First-principles data

Calculations on the gas-phase abstraction Ru(PhEt)(chd) + CH3 → Ru(cyclo[CH2CHCHCHCHCH])(PhEt) + CH4 (PhEt: ethylbenzene, chd: 1,3-cyclohexadiene) with PW6B95-D3(BJ)//ωB97X-D3(BJ) (remark: the same calculation in ωB97M-V missed its lab check on activation energies) yield an activation enthalpy at 298 K (from separated reactants, doublet path) of 19.2 kJ/mol. With PBE0-D3(BJ), we obtain for the gas-phase reaction ZnH(vinyl) → ZnH2 + C2H2 (remark: not checked against measurements) an activation enthalpy at 298 K (one step) of 229.6 kJ/mol and an activation entropy at 298 K and 1 bar (one step) of -1 J/(mol K). With r²SCAN+rVV10//PBE0-D3(BJ), we obtain for the gas-phase reaction Ni(Me-amd)2 → Ni(Me-amd)(CH3) + CH3NCNCH3 (Me-amd: N,N'-dimethylacetamidinate) (remark: the same calculation in ωB97M-V missed its lab check on main-group barriers; the saddle lies below the separated products; a bond opens before this saddle, over an unknown barrier; the products need a change of spin) an activation enthalpy at 298 K (one step) of 190.0 kJ/mol. Calculations on the gas-phase reaction Hf(CH3O)3Cp + SiH(NH2)3 → HfH(CH3O)3 + Si(NH2)3(cyclo[CHCHCHCHCH]) (second reactant: a molecular model of a hydride on nitride; surface modeled: silicon nitride) with r²SCAN-D4//ωB97X-D3(BJ) (remark: not checked against measurements; the saddle lies below the separated products; another of the model's groups binds in the highest saddle, which may lie too low) yield an activation enthalpy at 298 K (from separated reactants, singlet path) of 89.6 kJ/mol. With r²SCAN-D4//PBE0-D3(BJ), we obtain for the gas-phase reaction Ti(OEt)4 + HF → TiF(OEt)3 + EtOH (remark: not checked against measurements; the reactants first form a complex; the barrier from the reactants' complex may be much higher) an activation enthalpy at 298 K (one step, from separated reactants) of -42.7 kJ/mol. With CCSD(T)//ωB97X-D3(BJ), we obtain for the gas-phase oxidative addition RhCp + CH3OH → RhH(CH3O)Cp (remark: the same calculation in ωB97M-V missed its lab check on activation energies; its basis overbinds saddles with such heavy atoms, so the barrier is probably too low) an activation enthalpy at 298 K (from separated reactants, singlet path) of -25.5 kJ/mol. With PBE0-D3(BJ), we obtain for the gas-phase reaction SnI4 + H2O → SnI3(OH) + HI (remark: not checked against measurements; the saddle lies below the separated products; the barrier from the reactants' complex may be much higher) an activation enthalpy at 298 K (one step, from separated reactants) of 84.5 kJ/mol and an activation entropy at 298 K and 1 bar (one step, from separated reactants) of -126 J/(mol K). Calculations on the gas-phase abstraction WH2Cp2 + CH3 → WHCp2 + CH4 with ωB97M-V//ωB97X-D3(BJ) (remark: this method missed its lab check on activation energies; strong spin-orbit coupling is left out) yield an activation enthalpy at 298 K (from separated reactants, doublet path) of 9.2 kJ/mol. With r²SCAN-D4//ωB97X-D3(BJ), we obtain for the gas-phase protolysis Al(CH3)2Cl + CH3OH → Al(CH3O)(CH3)Cl + CH4 (remark: the same calculation in ωB97M-V missed its lab check on activation energies) an activation enthalpy at 298 K (from separated reactants, singlet path) of -41.4 kJ/mol. With ωB97M-V//PBE0-D3(BJ), we obtain for the gas-phase reaction MoO2(Me-amd)2 + H2 → MoO2H(Me-amd) + HMe-amd (Me-amd: N,N'-dimethylacetamidinato) (remark: not checked against measurements) an activation enthalpy at 298 K (one step, from separated reactants) of 119.2 kJ/mol, a Gibbs energy of activation at 298 K and 1 bar (one step, from separated reactants) of 159 kJ/mol, a Gibbs energy of activation at 500 K and 1 bar (one step, from separated reactants) of 185 kJ/mol and a Gibbs energy of activation at 700 K and 1 bar (one step, from separated reactants) of 213 kJ/mol. Calculations on the gas-phase reaction ZnMe(nPr) → ZnHMe + propene with r²SCAN-D4//PBE0-D3(BJ) (remark: not checked against measurements) yield an activation enthalpy at 298 K (one step) of 165.6 kJ/mol. Calculations on the ligand redistribution Si(OCH3)4(g) + Al(CH3)3(g) → Si(CH3)(OCH3)3(g) + Al(CH3O)(CH3)2(g) with PBE0-D3(BJ)//ωB97X-D3(BJ) (remark: not checked against measurements) yield an activation enthalpy at 298 K (from separated reactants, singlet path) of 18.7 kJ/mol. Calculations on the gas-phase reaction C6H5NH2 + cyclo[NHSiH2NHSiH2] → C6H5NHSiH2NHSiH2NH2 (second reactant: a molecular model of a silazane ring of two Si; surface modeled: silicon nitride) with ωB97M-V//ωB97X-D3(BJ) (remark: not checked against measurements; a structure keeps a stray imaginary mode) yield an activation enthalpy at 298 K (from separated reactants, singlet path) of 64.4 kJ/mol. Calculations on the gas-phase reaction CH3CH2SH + Si(OCH3)(OSiH3)3 → CH3OH + Si(OSiH3)3(SCH2CH3) (second reactant: a molecular model of a methoxy group; surface modeled: silica) with PBE0-D3(BJ)//ωB97X-D3(BJ) (remark: not checked against measurements) yield an activation enthalpy at 298 K (from separated reactants, singlet path) of 104.4 kJ/mol. With r²SCAN-D4//PBE0-D3(BJ), we obtain for the gas-phase reaction Mg(NMe2)2 → MgH(NMe2) + MeN=CH2 (remark: not checked against measurements; the saddle lies below the separated products) an activation enthalpy at 298 K (one step) of 103.9 kJ/mol. With CCSD(T)//PBE0-D3(BJ), we obtain for the gas-phase reaction Zn(OEt)2 + HF → ZnF(OEt) + EtOH (remark: not checked against measurements; the saddle lies below the separated products; the reactants first form a complex; the barrier from the reactants' complex may be much higher) an activation enthalpy at 298 K (one step, from separated reactants) of -49.8 kJ/mol. With ωB97M-V//PBE0-D3(BJ), we obtain for the gas-phase reaction IrHF2 → IrF + HF (remark: not checked against measurements; the saddle lies below the separated products) an activation enthalpy at 298 K (one step) of 148.0 kJ/mol, a Gibbs energy of activation at 298 K and 1 bar (one step) of 147 kJ/mol, a Gibbs energy of activation at 500 K and 1 bar (one step) of 146 kJ/mol and a Gibbs energy of activation at 700 K and 1 bar (one step) of 146 kJ/mol. Calculations on the gas-phase reaction Hf(MeCp)2Me(OMe) + HF → Hf(MeCp)2F(OMe) + CH4 with ωB97M-V//PBE0-D3(BJ) (remark: not checked against measurements; the barrier from the reactants' complex may be much higher) yield an activation enthalpy at 298 K (one step, from separated reactants) of 4.4 kJ/mol, a Gibbs energy of activation at 298 K and 1 bar (one step, from separated reactants) of 52 kJ/mol, a Gibbs energy of activation at 500 K and 1 bar (one step, from separated reactants) of 83 kJ/mol and a Gibbs energy of activation at 700 K and 1 bar (one step, from separated reactants) of 114 kJ/mol. Calculations on the gas-phase reaction Sc(OMe)3 + H2O → Sc(OH)(OMe)2 + MeOH with PBE0-D3(BJ) (remark: not checked against measurements; the saddle lies below the separated products; the reactants first form a complex; the barrier from the reactants' complex may be much higher) yield an activation enthalpy at 298 K (one step, from separated reactants) of -71.8 kJ/mol and an activation entropy at 298 K and 1 bar (one step, from separated reactants) of -163 J/(mol K). With PBE0-D3(BJ), we obtain for the gas-phase reaction Co(MeCp)(cod) + H2 → CoH(cod) + MeCpH (cod: 1,5-cyclooctadiene) (remark: not checked against measurements; the products need a change of spin; oxidative addition wasn't searched) an activation enthalpy at 298 K (one step, from separated reactants) of 199.9 kJ/mol and an activation entropy at 298 K and 1 bar (one step, from separated reactants) of -99 J/(mol K). With PW6B95-D3(BJ)//ωB97X-D3(BJ), we obtain for the gas-phase reaction MoCl5 + HOSiH2OSiH2OH → Mo(OSiH2OSiH2OH)Cl4 + HCl (path: proton relay through the neighboring OH; second reactant: a molecular model of a pair of neighbouring silanols; surface modeled: silica) (remark: not checked against measurements; the direct proton transfer may be lower) an activation enthalpy at 298 K (from separated reactants, doublet path) of -18.3 kJ/mol. Calculations on the gas-phase reaction SiF3(OMe) → SiHF3 + HCHO with ωB97M-V//PBE0-D3(BJ) (remark: not checked against measurements) yield an activation enthalpy at 298 K (one step) of 334.0 kJ/mol, a Gibbs energy of activation at 298 K and 1 bar (one step) of 338 kJ/mol, a Gibbs energy of activation at 500 K and 1 bar (one step) of 340 kJ/mol and a Gibbs energy of activation at 700 K and 1 bar (one step) of 342 kJ/mol. With PBE0-D3(BJ)//ωB97X-D3(BJ), we obtain for the gas-phase abstraction Ru(EtCp)2 + OH → Ru(cyclo[C(CH2CH2)CHCHCHCH])(EtCp) + H2O (remark: the same calculation in ωB97M-V missed its lab check on activation energies) an activation enthalpy at 298 K (from separated reactants, doublet path) of -21.4 kJ/mol. Calculations on the gas-phase reaction Al(CH3)I2 → AlI + CH3I with CCSD(T)//PBE0-D3(BJ) (remark: the same calculation in ωB97M-V missed its lab check on main-group barriers) yield an activation enthalpy at 298 K (one step) of 384.1 kJ/mol.